First-principles data

RbO3Br(11-20) (R3m), film thickness 6.1 Å / MACE-MPA-0 (machine-learned potential) / specific surface energy: 0.17 J m⁻²
Pt2Mo-type VNi2(001) (Immm), film thickness 11.4 Å / PBEsol (remark: doubtful: it includes the strain energy of another functional's geometry) / specific surface energy: 3.02 J m⁻²
Ca2ZnN2(110) (I4/mmm), film thickness 10.0 Å / LDA (remark: doubtful: it includes the strain energy of another functional's geometry) / specific surface energy: 0.77 J m⁻²
PtCoSi4(11-20) (R-3m), film thickness 7.7 Å / PBEsol / specific surface energy: 1.61 J m⁻²
GeSnSSe (R3m), (11-20) surface, 4.0 Å film / PET-OMat-S (machine-learned potential) / specific surface energy: 0.13 J m⁻²
ZrSiO4 (I41/amd), (110) surface, 9.4 Å film / PET-OMAD-S (machine-learned potential) / specific surface energy: 1.28 J m⁻²
TiW (Cmmm), (010) surface, 4.5 Å film / PET-OMat-S (machine-learned potential) / specific surface energy: 2.23 J m⁻²
Sc3In2N5 (I4/mmm), (110) surface, 9.1 Å film / SevenNet-l3i5 (machine-learned potential) / specific surface energy: 0.85 J m⁻²